At the DFT-r2SCAN level, TaFeAl2 (space group R3m, #160) shows a calculated band gap of 0.0 eV. At the r²SCAN+rVV10 level, Ga2SiS5 (space group I-42d, #122) shows a calculated band gap of 2.1 eV. At the DFT-r2SCAN level, NbMoO2 (space group Pm, #6) shows a calculated band gap of 0.0 eV. According to DFT-r2SCAN, AlRuO4 (space group P-42_1m, #113) has a calculated band gap of 0.2 eV. According to DFT-r2SCAN, Er2MoO5 (space group P4/m, #83) (remark: 4f levels left out) has a calculated band gap of 0.5 eV. At the DFT-HSE06 level, CaMnSiO5 (space group C2/c, #15) shows a calculated band gap of 3.3 eV. At the DFT-r2SCAN level, Na4CdNiO3 (space group P4/mmm) shows a calculated band gap of 0.0 eV. According to r²SCAN+rVV10, Y2TaPdS6 (space group Pnnm, #58) has a calculated band gap of 0.0 eV. At the r²SCAN+rVV10 level, SnSiO4 (space group P-42_1m, #113) shows a calculated band gap of 2.9 eV. At the r²SCAN+rVV10 level, Cu5AgP2 (space group P4/nmm, #129) shows a calculated band gap of 0.0 eV. At the r²SCAN+U level, Li5Fe3(PO4)4 (space group P2_1/c, #14) shows a calculated band gap of 0.5 eV. At the GW (G0W0@r²SCAN) level, P2O5 (space group Fdd2, #43) shows a calculated band gap of 9.8 eV. In experiments on P2O5 (amorphous), the optical gap is 8.6 eV (UV absorption edge). At the DFT-r2SCAN level, V3In2Sn5 (space group P6/mmm, #191) shows a calculated band gap of 0.0 eV. At the r²SCAN+rVV10 level, NbCo3P2 (space group Ama2, #40) shows a calculated band gap of 0.0 eV. According to r²SCAN+rVV10, Ga4Sn5O16 (space group C2/m, #12) (spin-unpolarized) has a calculated band gap of 1.0 eV. At the DFT-HSE06 level, SrLaCrRuO6 (space group P21) shows a calculated band gap of 2.0 eV.